Calculations on the reaction Hf(NEtMe)4 → C12H31HfN4* + H* (by C-H scission, with the H going to the surface's N; Hf(NEtMe)4 = tetrakis(ethylmethylamido)hafnium) on pristine (100) surface of TiN (1.16 nm² supercell) with optB88-vdW//r²SCAN+rVV10 (remark: not checked against measurements) yield a reaction energy (from the separated reactants to the adsorbed products) of -1.48 eV.

Calculations on the gas-phase reaction TaCl4(NEtMe) → TaCl4 + NEtMe with a collision-limit estimate on ωB97M(2)//PBE0-D3(BJ) (remark: not checked against measurements) yield a log10 of an upper bound on the high-pressure rate constant in s⁻¹ (200 °C) of -15.8, a log10 of an upper bound on the high-pressure rate constant in s⁻¹ (300 °C) of -9.7 and a log10 of an upper bound on the high-pressure rate constant in s⁻¹ (400 °C) of -5.4.

With B2GP-PLYP-D3(BJ)//ωB97X-D3(BJ), we obtain for gaseous Fe(CO)4(PH3) (name: tetracarbonyl(phosphine)iron) (remark: not checked against measurements; the double hybrid and the other functionals disagree) a vertical ionization energy of 9.31 eV and an adiabatic ionization energy of 8.80 eV.

Calculations on F at the coincidence interface of Rh(111) with Ti(0001) (one solute atom per 1.00 nm², matched at 16:13 surface cells, rotated by 13.9°, Ti strained by 1.6% and 1.6%) with PBEsol (remark: the same calculation in r2SCAN missed its lab check; an idealized interface, with no sites tried inside the Ti; a lower structure may exist; the conductor would break within itself first) yield a Rice-Wang change in the work of separation per solute atom (negative if embrittling) (solute on the Rh fracture surface) of 0.69 eV.

With HSE06 on r²SCAN geometries, we obtain for an O atom (bonded to 1 In, 1 Ga and 1 Zn; 2.69 Å from the defect) at interstitial H (charge -1; as a hydroxyl; nearest metals Zn at 2.4 Å, Zn at 2.4 Å, Zn at 2.5 Å, Zn at 2.5 Å and Ga at 2.6 Å) in InGaZnO$_4$ (amorphous, low density, 4.75 g/cm³) (remark: such values missed their lab check; a learned potential made the glass; it may ionize in a larger cell; metals trap two of the electrons, and in HSE06 such forms are almost never as stable as charge +1) a quadrupole coupling C_Q of ¹⁷O of 3.77 MHz.

Calculations on a single gas-phase pair of neutral H and Rh atoms (most stable electronic state found within the spin-unrestricted approach) with scalar-relativistic LDA (remark: unlike r2SCAN's) yield a net number of unpaired spins (0.3 Å apart) of 0.00 and a net number of unpaired spins (0.35 Å apart) of 0.00.

With B2GP-PLYP-D3(BJ)//ωB97X-D3(BJ), we obtain for the splitting of a free RuCl₃(OH) molecule into neutral RuCl₂(OH) and Cl fragments (remark: not checked against measurements; a ground state's spin is unsure) a bond dissociation energy at 0 K of 2.72 eV.

Calculations on CH$_3$C(CH)CH$_3$(ads) → CH$_3$C(C)CH$_3$(ads) + H(ads) on the Ru(10$\bar{1}$1) surface with rev-vdW-DF2 (remark: this method missed its lab check) yield an activation barrier from the adsorbed reactant of 0.15 eV.

With PBEsol on r²SCAN+rVV10 geometries, we obtain for a rutile-based superlattice of TiO$_2$ and SnO$_2$ layered parallel to the (100) plane (1 and 1 cation planes in turn, stress-free, space group Cmm2, the ideal rutile cell's axes) (remark: this method missed its lab check) an optical permittivity along a of 5.34, an optical permittivity along b of 5.34 and an optical permittivity along c of 6.27.

Calculations on splitting of chemisorbed CH$_3$C(O)CHC(C)O into adsorbed CH$_3$C(O)CHCC and an oxygen adatom on Si-terminated CoSi$_2$(111) with harmonic transition-state theory on optB88-vdW//rev-vdW-DF2 (remark: the same calculation in rev-vdW-DF2 missed its lab check on barriers; the surface itself rearranges) yield a log10 of the forward rate constant in s⁻¹ (200 °C) of 4.6, a log10 of the forward rate constant in s⁻¹ (300 °C) of 6.1, a log10 of the forward rate constant in s⁻¹ (400 °C) of 7.1 and a log10 of the backward rate constant in s⁻¹ (300 °C, per site at unit coverages) of 7.8.

With LDA on PBEsol geometries, we obtain for Pd lattice sites left vacant at random in Pd$_2$Si (P$\bar{6}$2m, hexagonal) (Pd-site fraction 18%, overall site fraction 12.2/100) (remark: a cell changed shape, which a film might not allow) a density of states at the Fermi level of 0.24 states/(eV atom).

Calculations on an O atom (neighbours Ga at 1.78 Å (which has 4 O), Ga at 1.89 Å (4 O), Ga at 1.91 Å (4 O); 2.06 Å from the defect) at an O vacancy (charge +1; the missing O was bonded to 3 Ga; nearest metals Ga at 1.7 Å, Ga at 1.7 Å, Ga at 2.5 Å, Ga at 3.1 Å and Ga at 3.1 Å) in Ga$_2$O$_3$ (amorphous) with HSE06 on r²SCAN geometries (remark: a learned potential made the glass; this form is never the stable one in HSE06) yield a net s spin on the atom (in its PAW sphere) of 0.007 electrons and a net p spin on the atom (in its PAW sphere) of 0.045 electrons.

With ωB97M-V/SMD//B3LYP-D4, we obtain for the first intermediate along the reaction coordinate for breaking the Si-N bond of Si(NH$_2$)$_2$F-NHSiH$_3$ (a cluster representing silicon nitride) with H$_2$PO$_4$⁻ in aqueous medium (3 further explicit waters, etchant at 1 mol/L, associative path; at this point: adduct) a Si-N Wiberg bond order (bond to the leaving group) of 0.77, an intrinsic atomic orbital charge on the central Si of 1.81 e, an intrinsic atomic orbital charge on the leaving N of -1.18 e and a Si-O Wiberg bond order (new bond) of 0.63.

With PBE0-D3(BJ), we obtain for the gas-phase reaction SiH3(NHiPr) → SiH3(NH2) + propene (remark: not checked against measurements) an activation enthalpy at 298 K (one step) of 289.8 kJ/mol and an activation entropy at 298 K and 1 bar (one step) of -2 J/(mol K).

With PBE0-D3(BJ)/SMD//B3LYP-D4, we obtain for the reaction Si(OH)$_2$(OSiH$_3$)(CH$_2$CH$_2$CH$_3$) + HF → SiF(OH)$_2$(CH$_2$CH$_2$CH$_3$) + SiH$_3$(OH) in aqueous solution (1 molar in pure water, molecules treated as undissociated, explicit solvent omitted) (remark: checked against only a few measurements; the continuum hydrates HF too weakly) a Gibbs energy of reaction at 25 °C of -30.7 kJ/mol.

With r²SCAN+rVV10, we obtain for polar orthorhombic (Pca21) HfO2 with Ce on 6.25% of the cation sites ((111) film at -3% biaxial strain, one quasi-random Hf30Ce2O64 cell, uniform polarization reversal with the polar and spacer layers swapping roles) a mean travel of the anions relative to the cations of 0.580 Å and an effective charge of an anion over its travel of -1.95 e.

With B2GP-PLYP-D3(BJ)//ωB97X-D3(BJ), we obtain for cleavage of the Al(SH)–SH bond in gas-phase Al(SH)$_2$ (remark: not checked against measurements) a bond dissociation energy at 0 K of 2.29 eV.

Calculations on gaseous MoO(acac)2 (name: bis(acetylacetonato)oxomolybdenum) with r²SCAN-D4//ωB97X-D3(BJ) (remark: not checked against measurements; a ground state's spin is unsure) yield an adiabatic electron affinity of 1.25 eV and an anion vertical detachment energy of 1.21 eV.

With r2SCAN, we obtain for the V_Ni–F complex in NiAl (Pm$\bar{3}$m, cubic) (nearest neighbors of F: 2 Al) a shortest F-Al distance of 1.93 Å and a distance of F from the nearest ideal Ni site (a vacated one) of 0.72 Å.

Calculations on the reaction 1/2 [RhCl3]2(g) + 3/4 Si2H6(g) → Rh(s) + 3/2 SiCl2(g) + 9/4 H2(g) with r²SCAN+rVV10//rev-vdW-DF2 (remark: this method missed its lab check, putting depositions too far uphill) yield an electronic reaction energy of -1.59 eV, a reaction free energy with each gas at 1 bar (200 °C) of -3.19 eV, a reaction free energy with each gas at 1 bar (300 °C) of -3.49 eV and a reaction free energy with each gas at 1 bar (400 °C) of -3.79 eV.

With rev-vdW-DF2, we obtain for Rh(CH$_2$CHCH$_2$)(CH$_2$CCH$_2$)* → Rh(CH$_2$CHCH$_2$)* + CH$_2$CCH$_2$* over the Si-terminated (011) facet of RhSi (MnP-type structure, b < a < c) a Rh-C distance in the transition state (breaking bond) of 3.45 Å, a magnitude of the transition state's imaginary frequency (rigid slab) of 147 cm-1, a net Bader charge on the adsorbate in the transition state of -1.79 e and a zero-point correction to the forward barrier of -0.05 eV.

Calculations on the reaction Ge2H6(g) → Ge2H5* + H* (dissociative adsorption; Ge2H5 goes to the Ge atom and H to the Si atom) at neighbouring atoms of two dimers in one row (bare Si and bare Ge) on bare silicon (001) wafer surface, 2×1 reconstructed (2.36 nm² surface cell) with r²SCAN+rVV10 yield a zero-point correction to the activation barrier (from the adsorbed state) of -0.06 eV, a zero-point correction to the transition-state energy (relative to the separated reactants) of -0.05 eV, a zero-point correction to the adsorption energy before reaction of 0.01 eV and a zero-point correction to the reaction energy (from the separated reactants to the product) of 0.02 eV.

With harmonic transition-state theory on r²SCAN+rVV10//rev-vdW-DF2, we obtain for the reaction CH3CH2CH2CH2* → CH3CH2CHCH2* + H* on Mo(110) (remark: the same calculation in rev-vdW-DF2 missed its lab check on barriers) a log10 of the forward rate constant in s⁻¹ (200 °C) of 11.4, a log10 of the forward rate constant in s⁻¹ (300 °C) of 11.7, a log10 of the forward rate constant in s⁻¹ (400 °C) of 12.0 and a log10 of the backward rate constant in s⁻¹ (300 °C, per site at unit coverages) of 5.5.

With r2SCAN, we obtain for an In atom (bonded to 6 O at 2.06 to 2.38 Å) in In$_2$O$_3$ (amorphous) (melt-quench model no. 3, without defects) (remark: such values missed their lab check, which had only other elements; a learned potential made the glass) a quadrupole coupling C_Q of ¹¹⁵In of 274 MHz and a field-gradient asymmetry η of 0.67.

Calculations on the gas-phase reaction LaCl2(OEt) → LaCl2 + OEt with ωB97M(2)//PBE0-D3(BJ) (remark: not checked against measurements) yield a bond dissociation enthalpy at 298 K of 489.4 kJ/mol.

With HSE06-D3//r²SCAN+rVV10, we obtain for HCl adsorbed on amorphous HfO$_2$ with 6.7 F per nm² (undissociated, 0.84 molecules/nm²) (remark: not checked against measurements; one small patch, and a learned potential made the glass; the surface is metastable, as it has a lower form; at best metastable, as a reacted form is lower in r2SCAN+rVV10) an adsorption energy (negative if bound) of -0.56 eV.

Calculations on the reaction cyclo[CH2CH2CH2CH2CH2CH]* → cyclo[CH2CH2CH2CH2CHCH]* + H* on Si-terminated TiSi(210) (axes b < c < a) with harmonic transition-state theory on optB88-vdW//rev-vdW-DF2 (remark: the same calculation in rev-vdW-DF2 missed its lab check on barriers) yield a log10 of the forward rate constant in s⁻¹ (200 °C) of 6.1, a log10 of the forward rate constant in s⁻¹ (300 °C) of 7.5, a log10 of the forward rate constant in s⁻¹ (400 °C) of 8.5 and a log10 of the backward rate constant in s⁻¹ (300 °C, per site at unit coverages) of 7.6.

With transition-state theory on CCSD(T)//PBE0-D3(BJ), we obtain for the gas-phase reaction ZrBr4 + HF → ZrFBr3 + HBr (remark: not checked against measurements; the barrier from the reactants' complex may be much higher) a log10 of the rate per molecule in s⁻¹ under 100 Pa of the co-reactant (200 °C) of 2.1, a log10 of the rate per molecule in s⁻¹ under 100 Pa of the co-reactant (300 °C) of 2.4 and a log10 of the rate per molecule in s⁻¹ under 100 Pa of the co-reactant (400 °C) of 2.6.

With r²SCAN+rVV10, we obtain for ilmenite-type CdZrO3 (stress-free, space group R-3) (remark: not checked against measurements; the ilmenite-type cell's phonons weren't tested) a shortest lattice constant of 5.547 Å, a middle lattice constant of 5.547 Å, a longest lattice constant of 14.815 Å, a volume per formula unit of 65.78 Å³ and a largest displacement from an ideal site of 0.09 Å.

With r²SCAN+rVV10, we obtain for a parallel bilayer of H-MoTe2 midway between AbA BcB and AbA CaC stacking (with -1% biaxial strain applied, stacking notation starts at the bottom, capitals mark anions) (remark: not checked against measurements) an energy relative to AbA BcB stacking of 17.41 meV per unit cell and an interlayer spacing between the facing atomic planes of 3.722 Å.

With RPBE, we obtain for Br2 adsorbed on bare W(110) (coverage 0.88 per nm², reacted: split into 2 × Br (on W), 1 Br-Br bond opened) a shortest bond from adsorbate Br to surface W of 2.67 Å.

With rev-vdW-DF2, we obtain for Si/CoSi(100) adlayer system with atomic Si on the mixed Co/Si termination (surface cell area 1.17 nm²) a work function (13.7 per nm²) of 4.54 eV, a mean Bader charge per adsorbate (13.7 per nm²) of 0.10 e, a work function (15.4 per nm²) of 4.58 eV and a mean Bader charge per adsorbate (15.4 per nm²) of 0.07 e.